DFT-PBEsol predicts that CaOsCoC2 (I-4m2) has a second-order elastic constant C33 of 169.3 GPa, a second-order elastic constant C44 of 14.26 GPa and a Voigt-Reuss-Hill Poisson ratio ν_VRH of 0.327. DFT-PBEsol gives Rh2CoAl4 (P4/mmm) a second-order elastic constant C33 of 263.0 GPa, a second-order elastic constant C44 of 78.27 GPa, a Voigt-Reuss-Hill Poisson ratio ν_VRH of 0.317, a polycrystalline P-wave velocity of 6.418 km s⁻¹, a S-wave velocity of the polycrystalline material of 3.320 km s⁻¹ and a Debye characteristic temperature from elastic data of 459.1 K. DFT-r2SCAN gives Ba2SrI6 (P-62m) a second-order elastic constant C33 of 33.10 GPa, a second-order elastic constant C44 of 14.80 GPa, a Voigt-Reuss-Hill Poisson ratio ν_VRH of 0.312, a polycrystalline P-wave velocity of 2.799 km s⁻¹, a S-wave velocity of the polycrystalline material of 1.463 km s⁻¹ and a Debye characteristic temperature from elastic data of 141.3 K. WC gives AuInGeSe4 (I-4) a second-order elastic constant C33 of 50.30 GPa, a second-order elastic constant C44 of 17.35 GPa, a Voigt-Reuss-Hill Poisson ratio ν_VRH of 0.323, a polycrystalline P-wave velocity of 3.043 km s⁻¹, a S-wave velocity of the polycrystalline material of 1.556 km s⁻¹ and a Debye characteristic temperature from elastic data of 176.0 K. DFT-PBEsol gives Cs2InCl5 (P4/mmm) a second-order elastic constant C33 of 48.00 GPa, a second-order elastic constant C44 of 4.63 GPa, a Voigt-Reuss-Hill Poisson ratio ν_VRH of 0.276, a polycrystalline P-wave velocity of 2.453 km s⁻¹, a S-wave velocity of the polycrystalline material of 1.365 km s⁻¹ and a Debye characteristic temperature from elastic data of 138.6 K. DFT-HSE06 gives SrLa2PbO6 (R-3) a second-order elastic constant C33 of 127.1 GPa, a second-order elastic constant C44 of 34.56 GPa, a Voigt-Reuss-Hill Poisson ratio ν_VRH of 0.281, a polycrystalline P-wave velocity of 4.723 km s⁻¹, a S-wave velocity of the polycrystalline material of 2.606 km s⁻¹ and a Debye characteristic temperature from elastic data of 338.6 K. DFT-PBEsol gives Mo3Al4 (I4/mmm) (with the lattice vectors of Fe3Al4) a second-order elastic constant C33 of 480.3 GPa, a second-order elastic constant C44 of 194.3 GPa and a Voigt-Reuss-Hill Poisson ratio ν_VRH of 0.348. DFT-HSE06 predicts that Ba2Al2O5 (P4/mmm) (at 20 GPa) has a second-order elastic constant C33 of 361.3 GPa, a second-order elastic constant C44 of 117.5 GPa, a Voigt-Reuss-Hill Poisson ratio ν_VRH of 0.290, a polycrystalline P-wave velocity of 7.576 km s⁻¹, a S-wave velocity of the polycrystalline material of 4.117 km s⁻¹ and a Debye characteristic temperature from elastic data of 600.1 K. DFT-r2SCAN gives AuRhO2 (P6_3/mmc) a second-order elastic constant C33 of 394.6 GPa, a second-order elastic constant C44 of 29.81 GPa, a Voigt-Reuss-Hill Poisson ratio ν_VRH of 0.377, a polycrystalline P-wave velocity of 4.870 km s⁻¹, a S-wave velocity of the polycrystalline material of 2.161 km s⁻¹ and a Debye characteristic temperature from elastic data of 310.8 K. BEEF-vdW gives Cs2SnBr4I2 (I4/mmm) a second-order elastic constant C33 of 11.68 GPa, a second-order elastic constant C44 of 6.31 GPa, a Voigt-Reuss-Hill Poisson ratio ν_VRH of 0.285, a polycrystalline P-wave velocity of 1.940 km s⁻¹, a S-wave velocity of the polycrystalline material of 1.063 km s⁻¹ and a Debye characteristic temperature from elastic data of 99.98 K. r²SCAN+D3(BJ) predicts that hcp krypton (at 1.5 GPa) has a second-order elastic constant C33 of 22.83 GPa, a second-order elastic constant C44 of 4.68 GPa and a Voigt-Reuss-Hill Poisson ratio ν_VRH of 0.303. DFT-r2SCAN gives Rh5Pt (P-62m) (on the lattice of Pd5Pt) a second-order elastic constant C33 of 266.9 GPa, a second-order elastic constant C44 of 43.42 GPa, a Voigt-Reuss-Hill Poisson ratio ν_VRH of 0.324, a polycrystalline P-wave velocity of 4.709 km s⁻¹, a S-wave velocity of the polycrystalline material of 2.405 km s⁻¹ and a Debye characteristic temperature from elastic data of 325.0 K.